Simulation summary

## baddeleyite (zirconia), hydrogen interstitial complexed with oxygen-site fluorine (H_i–F_O), charge +1, spin 1/2, on the O site with 3 Zr at a mean 2.09 Å, about C1 symmetry, nucleus: Zr with 7 O at 2.08 to 2.25 Å, 3.25 Å from the atom with the most spin
hybrid DFT (HSE06) results
remark: not checked against measurements; this charge is never the stable one
⁹¹Zr quadrupole coupling constant C_Q: -14.8 MHz
asymmetry of the EFG tensor: 0.42

## Rh in Fm-3m, free-standing 0.76 nm thick (100) film, 4 atomic layers, with 6.9 O atoms/nm² adsorbed in an ordered layer on the top face, 300 K, current along [001]
PBEsol on rescaled r²SCAN geometries results
remark: not checked against measurements
Sharvin conductance per width G_Sh/W at a Fermi-level offset of -0.2 eV: 14.8 G₀/nm
Sharvin conductance per width G_Sh/W at a Fermi-level offset of -0.1 eV: 13.7 G₀/nm
Sharvin conductance per width G_Sh/W at a Fermi-level offset of +0.1 eV: 15.3 G₀/nm
Sharvin conductance per width G_Sh/W at a Fermi-level offset of +0.2 eV: 13.4 G₀/nm

## gaseous CH2FCHF, name: 1,2-difluoroethyl radical
binary-encounter-Bethe (BEB) theory on Hartree-Fock orbitals with an ωB97M-V threshold results
remark: not checked against measurements
total electron-impact ionization cross section Q_ion(10 eV): 0.0324 Å²
total electron-impact ionization cross section Q_ion(12 eV): 0.148 Å²
total electron-impact ionization cross section Q_ion(15 eV): 0.326 Å²
total electron-impact ionization cross section Q_ion(20 eV): 1.03 Å²
total electron-impact ionization cross section Q_ion(30 eV): 2.92 Å²
total electron-impact ionization cross section Q_ion(50 eV): 5.03 Å²

## bare Ru(0001), adsorbed product of the step BCl3 → BCl2* + Cl*, coverage 0.99 per nm²
r²SCAN on r²SCAN+rVV10 geometries results
remark: the product may have lower forms
work function (WF) of the surface with the adsorbed species: 4.82 eV